At the vdW-DF-cx level, VMo3Te5S3 in Pm (remark: doubtful: it includes the strain energy of another functional's geometry) shows an energy of mixing from VMo3Te8 and VMo3S8 in the Pm structure of 13.16 meV/atom.